| compound | case | functional | remark | distance from the emptied site to the nearest Sc (after relaxation) [Å] | distance from the emptied site to the nearest Al (after relaxation) [Å] | distance from the moved N to the nearest W (after relaxation) [Å] |
|---|---|---|---|---|---|---|
| wurtzite Al₀.₆₇Sc₀.₃₃N(0001) capacitor with short-circuited W(110) electrodes | 8 cation planes thick, ordered alloy with zigzag chains of the rarer cation, bcc W strained to fit the film, abrupt single-domain model, polarized from bottom to top, with one N moved from the film's outermost layer into the electrode at the top interface, one per 83 Å², neutral cell | r2SCAN+rVV10 | not checked against measurements | 2.25 | 2.06 | 2.00 |